[GGA-PBE] In₅GaAs₅Sb (P3m1, #156): calculated VBM–CBM gap = 0.0 eV